Calculated properties

[PBE] CoNiSi3Ti (R3m), Ti-site vanadium, 1 in every 4, with -1% equibiaxial strain parallel to (0001) in the ordered crystal's frame: ΔE_sub = 0.28 eV